Task: estimate the r2SCAN+rVV10//rev-vdW-DF2 result for the dissociation of adsorbed NH2NH into adsorbed NHNH and H on Cu(111) (remark: the same calculation in rev-vdW-DF2 missed its lab check).
Answer: activation energy from the adsorbed reactant 1.62 eV

Task: estimate the r2SCAN+rVV10 result for the etch step (*Si)2(*SiH)SiH + H2O(g) + H2O(g) → (*Si)(*SiH)SiH(OH) + *SiH + H2O(g) (H2O breaking the Si-Si back bond, with a second H2O as the proton's relay) on Si(100)-(2×1), with one H on each dimer atom (1.18 nm² cell).
Answer: d(Si–O) of the new bond in the product 1.66 Å and d(Si–H) of the new bond in the product 1.48 Å